ZrSi₂/AlGaAs₂(001) Schottky contact
functional: r²SCAN
interface energy: 0.0812 J/m²

YOBr on arsenene
functional: r2SCAN+rVV10 with HSE06 band edges
remark: this method failed a lab check: barrier for holes
hole barrier from the lower sheet into the upper: 2.40 eV

BaWO₄(001) covered by PdS₂(001)
functional: r2SCAN+rVV10 with HSE06 band edges
valence offset (film less substrate): 2.78 eV
conduction offset (film less substrate): -2.53 eV

Pnma LaInO3(100) on I-42d CuGaSe2(110)
functional: r2SCAN+rVV10
work of separation: 1.10 J/m²
shortest distance across: 1.89 Å
interface dipole: -1.06 eV

P63/mmc MgMoN2(10-12) on F-43m GaAs(110)
functional: r2SCAN+rVV10 with HSE06 band edges
valence offset (film less substrate): 0.665 eV
conduction offset (film less substrate): 0.639 eV

ferroelectric orthorhombic ZrO₂(110) on top of Cs₂SnCl₆(110)
functional: r2SCAN+rVV10
work of separation: 0.379 J/m²
shortest distance across: 2.65 Å
interface dipole: -0.310 eV

I4/mmm Sr4As2O(001) on 4H SiC(10-10)
functional: r2SCAN+rVV10 with HSE06 band edges
valence offset (film less substrate): 0.948 eV
conduction offset (film less substrate): -0.445 eV

InOBr/PtSe₂ bilayer
functional: r2SCAN+rVV10 with HSE06 band edges
remark: this method failed a lab check: barrier for holes
hole barrier from the lower sheet into the upper: 2.07 eV